DFT results

Task: estimate the PET-OMat-S+D3(BJ) (machine-learned potential) result for RbLiTeO4 [I-4, #82].
Answer: bulk modulus B_0 25 GPa

Q: What does r²SCAN give for Sr2PtI [P2_1/m, #11]?
A: The bulk modulus B_0 is 32 GPa.

Task: estimate the PBEsol result for BaNiZnAs2 [I-4m2, #119].
Answer: bulk modulus B_0 65 GPa

Q: What does PBEsol give for Hf2Ta2CN3 [Pmmm]?
A: The bulk modulus B_0 is 305 GPa.